First-principles data

NbVP (Pnma), r2SCAN-relaxed structure, b < a < c
functional: DFT (r2SCAN)
specific Sharvin conductance, (001) plane: 0.576 ×10¹⁵ S/m²
specific Sharvin conductance, (100) plane: 0.731 ×10¹⁵ S/m²
specific Sharvin conductance, (010) plane: 0.619 ×10¹⁵ S/m²
specific Sharvin conductance, (110) plane: 0.649 ×10¹⁵ S/m²
specific Sharvin conductance, (101) plane: 0.672 ×10¹⁵ S/m²
specific Sharvin conductance, (011) plane: 0.613 ×10¹⁵ S/m²

gaseous pyrrole, N atom (bonded to H and 2 C), free gas-phase molecule
functional: PBEsol ΔSCF on r2SCAN+rVV10 geometries
vacuum-referenced N 1s core-level binding energy calibrated against one experimental peak: 406.24 eV
N 1s XPS peak shift in binding energy, referenced to N with 3 bonded H neighbours in NH$_{3}$ vapour: 0.72 eV